formula & case & theory & remark & result \\
\hline
H2O2 adsorbed on hydroxylated bixbyite Y2O3(111), with 3.1 bridging OH per nm² & coverage 0.52 per nm², reacted: split into O2H (on Y) and H (on O), 1 O-H bond opened & r2SCAN+rVV10 & not checked against measurements; other products may be lower & reactive adsorption energy from the gas (negative if exothermic) -2.25 eV \\
Si(100)-(2×1), with one H on each dimer atom & Br atom (in Br3Hf; bonded to Hf; one of 3 alike) of the adsorbed product of the step Si-H* + HfBr4 → Si-HfBr3* + HBr, coverage 0.85 per nm² & r2SCAN ΔSCF on r2SCAN+rVV10 geometries & not checked against measurements; the product may have lower forms & core-level Br 3d5/2 binding-energy shift (relative to Br bonded to Hf in gaseous HfBr4) -1.52 eV; initial-state part of the Br 3d5/2 shift (relative to Br bonded to Hf in gaseous HfBr4) -0.09 eV; final-state (screening) part of the Br 3d5/2 shift (relative to Br bonded to Hf in gaseous HfBr4) -1.43 eV \\